crystal; space group; system; method; remark; result
monoclinic ZrO2; P21/c, no. 14; Mo(Zr) defect, charge 0, spin 1, about C1 symmetry, nucleus: Zr with 7 O at 2.06 to 2.26 Å, 3.45 Å from the atom with the most spin; PBEsol on HSE06 geometries; -; net unpaired spin inside the atomic Voronoi polyhedron 0.007 electrons
sinoite (Si2N2O); -; Al(Si)–Al(Si), charge -1, spin 1/2, about C1 symmetry, nucleus: Si with 1 O at 1.62 Å and 3 N at 1.71 to 1.73 Å, 1.73 Å from the atom with the most spin; DD-PBE0 on HSE06 geometries; -; net unpaired spin inside the atomic Voronoi polyhedron 0.005 electrons
monoclinic HfO2; -; W(Hf)–V(O), charge +1, spin 1/2, on the O site with 4 Hf at a mean 2.20 Å, about C1 symmetry, nucleus: Hf with 7 O at 2.03 to 2.26 Å, 3.55 Å from the atom with the most spin; DD-PBE0 on HSE06 geometries; -; net unpaired spin inside the atomic Voronoi polyhedron 0.002 electrons
rutile SnO2; P42/mnm, no. 136; W(Sn) defect, charge +1, spin 1/2, about D2h symmetry, nucleus: Sn with 6 O at 2.06 to 2.11 Å, 3.73 Å from the atom with the most spin, mean of 4 alike; PBEsol on HSE06 geometries; sensitive to the k-mesh; net unpaired spin inside the atomic Voronoi polyhedron 0.005 electrons
diamond cubic Si; -; Ag(Si) defect, charge +1, spin 1, about Cs symmetry, nucleus: Si with 4 Si at 2.34 to 2.38 Å, 6.09 Å from the atom with the most spin; DD-PBE0 on HSE06 geometries; the ground state is unsure; net unpaired spin inside the atomic Voronoi polyhedron 0.018 electrons
HfZrO4; Pc, no. 7; La(Hf)–Ti(Hf), polar orthorhombic phase, Hf and Zr in alternate (001) planes, charge 0, spin 1/2, about C1 symmetry, nucleus: Hf with 7 O at 2.09 to 2.19 Å, 2.13 Å from the atom with the most spin; r²SCAN on HSE06 geometries; a lower, rearranged state exists; net unpaired spin inside the atomic Voronoi polyhedron -0.008 electrons
rutile TiO2; -; Mg(Ti)–V(O), charge -1, spin 1/2, about C1 symmetry, nucleus: O with 3 Ti at 1.88 to 2.04 Å, 2.04 Å from the atom with the most spin, mean of 2 alike; r²SCAN on HSE06 geometries; -; net unpaired spin inside the atomic Voronoi polyhedron 0.010 electrons
diamond-cubic Ge; -; Pt(Ge) defect, at the measured lattice, charge +1, spin 1/2, about C3v symmetry, nucleus: Ge with 1 Pt at 2.41 Å and 3 Ge at 2.46 Å, 2.41 Å from the atom with the most spin; hybrid DFT (HSE06); sensitive to the k-mesh; "net unpaired spin inside the atomic Voronoi polyhedron 0.202 electrons; PAW-sphere s spin population of the atom 0.020 electrons; integrated p spin density inside the atomic PAW sphere 0.097 electrons"
zinc-blende InP; F-43m; Ga on P's site, charge -1, spin 1/2, about C1 symmetry, nucleus: In with 1 Ga at 2.52 Å and 3 P at 2.58 to 2.59 Å, 2.52 Å from the atom with the most spin; r²SCAN on HSE06 geometries; -; net unpaired spin inside the atomic Voronoi polyhedron 0.002 electrons
beta-Si3N4; -; Hf(Si)–P(Si), charge 0, spin 1/2, about C1 symmetry, nucleus: Si with 4 N at 1.73 to 1.74 Å, 4.61 Å from the atom with the most spin; DD-PBE0 on HSE06 geometries; this charge is never the stable one; net unpaired spin inside the atomic Voronoi polyhedron 0.020 electrons
zinc-blende GaP; F-43m; Sb on Ga's site, charge -1, spin 1/2, about C3v symmetry, nucleus: P with 4 Ga at 2.36 to 2.37 Å, 6.65 Å from the atom with the most spin, mean of 3 alike; DD-PBE0 on HSE06 geometries; -; net unpaired spin inside the atomic Voronoi polyhedron 0.010 electrons
cubic Y2O3; Ia-3; N on O's site next to Si on Y's site, charge +3, spin 1/2, on the Y site with 6 O at a mean 2.28 Å, about C1 symmetry, nucleus: Y with 6 O at 2.17 to 2.66 Å, 3.48 Å from the atom with the most spin; hybrid DFT (HSE06); -; "net unpaired spin inside the atomic Voronoi polyhedron 0.004 electrons; PAW-sphere s spin population of the atom 0.001 electrons; integrated p spin density inside the atomic PAW sphere 0.004 electrons; d-orbital spin population in the atom's PAW sphere 0.002 electrons; atomic f spin population ρ_f (PAW sphere) 0.001 electrons"